Y4ScSb5, (100) thin film, film thickness ~14 Å, {310}-oriented with respect to the parent cubic axes, Dy in place of the outermost Y / GGA-PBEsol / near-Fermi-level density of states (DOS, window half-width ≈ 0.2 eV): 0.648 states/eV per atom / spin polarization around the Fermi energy: -70.36 % / largest on-site spin moment: 4.628 μ_B